crystal & symmetry & theory & ⟨m$_{h}$*⟩ [m_0] \\
\hline
Cd2ZnTeO6 & P21/c & r2SCAN+rVV10, averaged at 300 K & 3.75 \\
ThTeO$_{5}$ & Immm & r2SCAN, averaged at 300 K & 3.53 \\
RhTeCl & C2/m & r2SCAN+rVV10, averaged at 300 K & 1.45 \\
AcZnSnH & P3m1 & r2SCAN, averaged at 300 K & 0.14 \\
ordered Hg$_{0.5}$Cd$_{0.5}$O & R-3m & r2SCAN+rVV10, averaged at 300 K & 1.25 \\
Tl$_{2}$ZrSnS$_{4}$ & C2/c & r2SCAN, averaged at 300 K & 0.85 \\
thallium indium sulfide & R-3m & r2SCAN, averaged at 300 K & 0.39 \\
Be$_{2}$SnS$_{4}$ & I-4 & r2SCAN, averaged at 300 K & 1.02 \\
Li$_{2}$La$_{2}$AsI$_{5}$ & Cmmm & r2SCAN+rVV10, averaged at 300 K & 0.37 \\
CaZn$_{2}$O$_{3}$ & Pmn2$_{1}$ & r2SCAN, averaged at 300 K & 2.757 \\
SrMg$_{2}$N$_{2}$ & P6$_{3}$/mmc & r2SCAN+rVV10, averaged at 300 K & 1.28 \\
2H-LiNbS$_{2}$ & - & r2SCAN, averaged at 300 K & 0.58 \\
AlSiS$_{3}$ & C2/m & r2SCAN+rVV10, averaged at 300 K & 1.09 \\
Al2SeS2 & Cc & r2SCAN+rVV10, averaged at 300 K & 1.34 \\
Ba$_{2}$BiTaO$_{6}$ & C2/m & r2SCAN, averaged at 300 K & 0.45 \\
LaMgAsI$_{2}$ & P2/m & r2SCAN+rVV10, averaged at 300 K & 0.92 \\